Computed values

TiNb3O8 (Immm), -3% biaxial strain in the (001) plane, other dimensions held | DFT (PBEsol) | DOS within ~0.4 eV of EF: 0.417 states/eV per atom | strain energy per atom: 41.34 meV per atom | avg. in-plane stress (+ = tension): -20.67 GPa
Hf3WO8 (C222) | DFT-LDA (remark: doubtful: a missing or small moment may come from starting with too little spin, or none) | DOS within ~0.4 eV of EF: 0.545 states/eV per atom
FeCoPtNi (Pm), -1.5% uniaxial strain along [100] | DFT (PBEsol) | DOS within ~0.4 eV of EF: 1.081 states/eV per atom | degree of spin polarisation around EF: -40.18 % | maximum site-projected spin moment: 2.765 μ_B
VCo2NiSi2 (Pmn2_1) | DFT (PBEsol) | DOS within ~0.4 eV of EF: 0.948 states/eV per atom
VNbO4 (Cmmm), spin-unpolarized | r2SCAN meta-GGA | DOS within ~0.4 eV of EF: 0.758 states/eV per atom
MnPt3Ni2 (P2/m) | WC | DOS within ~0.4 eV of EF: 1.316 states/eV per atom | degree of spin polarisation around EF: 21.23 % | maximum site-projected spin moment: 3.306 μ_B
TiIr3O8 (C2/m), at 2.5 GPa | vdW-DF | DOS within ~0.4 eV of EF: 0.437 states/eV per atom
Ta2TiMoS8 (Pmm2) | DFT-LDA | DOS within ~0.4 eV of EF: 0.621 states/eV per atom
Sr5V5Si6 (Cm) | DFT (PBEsol) | DOS within ~0.4 eV of EF: 0.578 states/eV per atom
Zr2CO (Fd-3m) | DFT (PBEsol) | DOS within ~0.4 eV of EF: 0.287 states/eV per atom
Mo3ReS4Se4 (P3m1) | vdW-DF2 | DOS within ~0.4 eV of EF: 0.239 states/eV per atom | degree of spin polarisation around EF: 13.61 % | maximum site-projected spin moment: 0.340 μ_B
Nb2CN (P4/mmm) | DFT (PBEsol) | DOS within ~0.4 eV of EF: 0.411 states/eV per atom | relative energy E_rel (reference: R-3m ordering): 26.90 meV per atom
Cr2WMoN4 (P3m1) | r2SCAN meta-GGA (remark: doubtful) | DOS within ~0.4 eV of EF: 0.569 states/eV per atom
Zr2CN (R-3m) | DFT (PBEsol) | DOS within ~0.4 eV of EF: 0.252 states/eV per atom | relative energy E_rel (reference: P-3m1 ordering): -25.64 meV per atom
FeSb2 (Pnnm) | r2SCAN meta-GGA (remark: doubtful) | DOS within ~0.4 eV of EF: 0.456 states/eV per atom | degree of spin polarisation around EF: -50.06 %
Sn (Pm-3m) | DFT (PBE) | DOS within ~0.4 eV of EF: 0.588 states/eV per atom | max. Γ phonon freq. (computed cell): 109.0 cm-1
MnFe2Ru2Ni7 (Pmmm) | SCAN | DOS within ~0.4 eV of EF: 0.790 states/eV per atom | degree of spin polarisation around EF: -3.70 % | maximum site-projected spin moment: 3.424 μ_B
MnZn3 (P4/mmm) | DFT-LDA | DOS within ~0.4 eV of EF: 0.472 states/eV per atom | maximum site-projected spin moment: 2.577 μ_B; vs experiment: MnZn3 (α): ordered moment 2.5 μB (for Mn, neutron diffraction)
Y5Si3C (P6_3/mcm), +1.2% [1-100] uniaxial strain | DFT (PBE) (remark: doubtful: the average over energy may be far from the value at the Fermi level itself, and can even change the other way) | DOS within ~0.4 eV of EF: 0.575 states/eV per atom
TiNbSi4 (Pmma), biaxial ε∥ = -4.5%, (001) plane | r2SCAN meta-GGA | DOS within ~0.4 eV of EF: 0.333 states/eV per atom | strain energy per atom: 78.97 meV per atom | avg. in-plane stress (+ = tension): -19.87 GPa
TaNbC2 (P-6), -2.4% biaxial strain in the (0001) plane, other dimensions held | LAK | DOS within ~0.4 eV of EF: 0.397 states/eV per atom
Mn3Ni6InGa2 (P-3m1), -1.2% biaxial strain in the (0001) plane | DFT (PBEsol) | DOS within ~0.4 eV of EF: 0.680 states/eV per atom | degree of spin polarisation around EF: -26.81 % | maximum site-projected spin moment: 3.397 μ_B
TiTaNbN3 (C2/m) | r2SCAN meta-GGA | DOS within ~0.4 eV of EF: 0.422 states/eV per atom | relative energy E_rel (reference: Imm2 ordering): 2.979 meV per atom
HfMn3Fe3SiGe5 (P2) | vdW-DF-cx | DOS within ~0.4 eV of EF: 0.710 states/eV per atom | degree of spin polarisation around EF: -25.28 % | maximum site-projected spin moment: 1.778 μ_B